r2SCAN+rVV10 run on hydroxylated cubic bixbyite In₂O₃(111) with 3.4 bridging OH groups per nm², reaction O-GaMe2* + H2O → O-GaMe(OH)* + CH4 (co-reactant's ligand exchange; following O-H* + GaMe3 → O-GaMe2* + CH4; the grafted Ga is bonded to one O and one OH of the surface), surface cell area 1.78 nm² (remark: not checked against measurements) finished: adsorption energy before reaction (negative if bound) = -1.14 eV, reaction energy (from the separated reactants to the separated products) = -0.21 eV, reaction energy (from the separated reactants to the separated products, at the best site found) = -1.14 eV, reaction energy (from the separated reactants to the adsorbed products, before desorption) = -0.45 eV, desorption energy of the gaseous product = 0.24 eV
r2SCAN+rVV10 run on Sc-doped polar orthorhombic Hf₀.₅Zr₀.₅O₂ (Pca2₁) with Sc on 6.25% of cation sites and charge-compensating vacancies on 1.56% of O sites, (001) film, -2% epitaxial strain, one Hf₁₅Zr₁₅Sc₂O₆₃ SQS supercell (remark: not checked against measurements) finished: mean static permittivity (at fixed strain) = 21.4, static permittivity normal to the film (at fixed strain) = 23.8, mean optical permittivity = 4.86, static permittivity along the long axis a (at fixed strain) = 18.5, static permittivity along b (at fixed strain) = 21.8, static permittivity along the polar axis c (at fixed strain) = 23.8
r2SCAN-D4//rev-vdW-DF2 run on sublimation Al2(C8H15N2)2(Me)4(s) → Al2(C8H15N2)2(Me)4(g) (C8H15N2 has SMILES CC(C)(C)N=C1CCC[N-]1), molecular crystal, space group P21/c, Z = 4 in the primitive cell (remark: the same calculation in rev-vdW-DF2 missed its lab check on differences between like compounds) finished: static sublimation energy (no vibrations) = 130.5 kJ/mol, sublimation enthalpy at 298 K (estimated as the static energy minus 2RT) = 125.5 kJ/mol, D4 dispersion part of the static sublimation energy = 88.6 kJ/mol
harmonic transition-state theory on r2SCAN+rVV10//rev-vdW-DF2 run on formation of OH* and N* from NH* and O* on the Si-terminated PtSi (011) facet in the b < a < c cell setting (remark: the same calculation in rev-vdW-DF2 missed its lab check on barriers; the surface itself rearranges; the barrier may be too low, as DFT didn't follow the whole path) finished: log10 of the forward rate constant in s⁻¹ (200 °C, per site at unit coverages) = 0.9, log10 of the forward rate constant in s⁻¹ (300 °C, per site at unit coverages) = 3.1, log10 of the forward rate constant in s⁻¹ (400 °C, per site at unit coverages) = 4.6, log10 of the backward rate constant in s⁻¹ (300 °C, per site at unit coverages) = 3.9
DFT-PBEsol run on 4H-carborundum, pair made of a silicon vacancy and boron on the silicon site, in the lowest-lying minimum on its diffusion path (remark: a rival form or path lies close; the pair may not be bound; the supercell may bias an open shell's anisotropy; not checked against measurements) finished: lowest principal value of the elastic dipole (positive if it expands the crystal) (charge -2, Fermi level at the valence band top) = -10.4 eV, middle principal value of the elastic dipole (positive if it expands the crystal) (charge -2, Fermi level at the valence band top) = -5.9 eV, highest principal value of the elastic dipole (positive if it expands the crystal) (charge -2, Fermi level at the valence band top) = -1.1 eV
transition-state theory on r2SCAN+rVV10 run on hydroxylated (0001) surface of α-Al₂O₃ with a bridging OH density of 15.3 nm⁻², reaction O-SiMe2(NMe2)* + H2O → O-SiMe2(OH)* + HNMe2 (co-reactant's ligand exchange; following O-H* + SiMe2(NMe2)2 → O-SiMe2(NMe2)* + HNMe2; the grafted Si is bonded to one O of the surface), surface cell area 1.37 nm² (remark: this method missed its lab check on barriers) finished: log10 of the rate of crossing the barrier in s⁻¹ (from the gas at 1 Torr, per free site, 100 °C) = -12.0, log10 of the rate of crossing the barrier in s⁻¹ (from the gas at 1 Torr, per free site, 200 °C) = -9.1, log10 of the rate of crossing the barrier in s⁻¹ (from the gas at 1 Torr, per free site, 300 °C) = -7.3, log10 of the rate of crossing the barrier in s⁻¹ (from the gas at 1 Torr, per free site, 400 °C) = -6.0, log10 of the rate constant of crossing the barrier in s⁻¹ (from the adsorbed state, 100 °C) = -9.9, log10 of the rate constant of crossing the barrier in s⁻¹ (from the adsorbed state, 200 °C) = -5.4
r2SCAN+rVV10//rev-vdW-DF2 run on decomposition of adsorbed SiClOC(CH₃)(CHC(CH₃)(O)) to adsorbed acetylacetonate and adsorbed SiCl on the silicon-terminated (011) face of RhSi in the MnP structure (indexed with b < a < c), acac: acetylacetonate (remark: not checked against measurements) finished: reaction energy (each species adsorbed separately) = 1.04 eV
PBEsol + Boltzmann transport with a constant mean free path run on NiNbTe₅ [Cmcm], r2SCAN-optimized geometry with lattice parameters a < b < c (remark: the same calculation in r2SCAN missed its lab check; without dispersion, so weakly bound layers or chains may lie too far apart; so anisotropic that a polycrystal's value can lie far from the mean) finished: apparent carrier density from the size of the mean Hall coefficient at 295 K = 0.781 ×10²² cm⁻³, Hall mobility at 295 K per nm of mean free path = 2.27 cm²/(V s)
ωB97M-V/C-PCM//B3LYP-D4 run on aqueous cleavage of the Si-Si bond of Si(BH3⁻)(SiH3)(OH)-SiH3 (a cluster model of silicon with boron) by F⁻, 1 M etchant, +3 explicit H2O, direct reaction, no adduct formed (remark: this method missed its lab check; the change with temperature is unreliable; continuum solvation is poor at so high a charge) finished: log10 of the Eyring rate per bond in s⁻¹ (80 °C, 1 mol/L of etchant) = 0.0
DFT (r2SCAN) run on alpha-gallium(III) nitride, pair made of a gallium vacancy and germanium on the gallium site, charge-state-specific ground-state geometry (remark: not checked against measurements) finished: lowest principal value of the elastic dipole (positive if it expands the crystal) (charge -2, Fermi level at the valence band top) = 0.1 eV, middle principal value of the elastic dipole (positive if it expands the crystal) (charge -2, Fermi level at the valence band top) = 0.6 eV, highest principal value of the elastic dipole (positive if it expands the crystal) (charge -2, Fermi level at the valence band top) = 4.9 eV
ωB97X-D3(BJ) run on the reactant complex of the gas-phase ligand exchange CuI + SiH3N(CH3)2 → Cu(N(CH3)2) + SiH3I, singlet finished: entropy at 298 K and 1 bar relative to the separated reactants = -160.1 J/(mol K), total Hirshfeld charge on the first reactant's atoms = -0.21 e
ωB97M-V/C-PCM//B3LYP-D4 run on the aqueous oxidation of the Si-H bond of Si(OSiH3)3-H (a cluster model of silicon's native oxide) by H2O2 with H3O⁺, 3 further explicit waters, etchant at 1 mol/L, its parts already together, a second alternative to the lowest path found, multistep oxidation (remark: this method missed its lab check) finished: Gibbs energy barrier at 25 °C (largest rise from the reactants or any minimum reached first) = 152.6 kJ/mol
PBE0-D3(BJ) run on gas-phase reaction PMe2Et → PMe2 + Et finished: bond dissociation enthalpy at 298 K = 286.1 kJ/mol, reaction entropy at 298 K and 1 bar = 188 J/(mol K)
HSE06 on r2SCAN geometries run on InGaZnO4 (R3m) with Ta on 25% of the Ga sites (3.1×10²¹ cm⁻³), crystal with Ga and Zn in separate layers, periodic array of neutral dopants, at the undoped r2SCAN lattice, no spin-orbit coupling (remark: this method missed its lab check; dopant states pin the Fermi level, so the carrier count is an estimate) finished: rise of the absorption edge (undoped host with as many electrons in rigid bands) = 2.400 eV, optical effective mass (undoped host with as many electrons in rigid bands) = 0.686 m_e, unscreened plasma energy (undoped host with as many electrons in rigid bands) = 3.00 eV
ωB97X-D3(BJ) run on gaseous ZnH(OEt), name: ethoxohydridozinc finished: Hirshfeld charge on the Zn atom = 0.48 e, Hirshfeld charge on the lone H on the central Zn = -0.15 e, Hirshfeld charge on the ethoxo ligand = -0.34 e
ωB97M-V//ωB97X-D3(BJ) run on the gas-phase silylation Ti(N(CH3)2)3Cp + SiH4 → Ti(N(CH3)2)3(SiH3) + CpH (remark: not checked against measurements) finished: reaction enthalpy at 298 K = 134.8 kJ/mol, Gibbs energy of reaction at 100 °C and 1 bar = 117.0 kJ/mol, Gibbs energy of reaction at 200 °C and 1 bar = 112.5 kJ/mol, Gibbs energy of reaction at 300 °C and 1 bar = 108.1 kJ/mol, Gibbs energy of reaction at 400 °C and 1 bar = 103.7 kJ/mol